Computed values

Q: What does r2SCAN give for Cd₃IrO₆ (space group R3̄, rhombohedral)?
A: The atomic volume is 13.3 Å³/atom.

Q: What does r2SCAN give for diiridium trioxide (space group Pmn2₁, orthorhombic)?
A: The atomic volume is 11.1 Å³/atom.

Task: estimate the r2SCAN+rVV10 result for CaPb₂ (space group R3̄m, rhombohedral).
Answer: atomic volume 33.2 Å³/atom

Task: estimate the r2SCAN+rVV10 result for WBi₃ (space group Cmce, orthorhombic).
Answer: net spin moment 0.00 Bohr magnetons per atom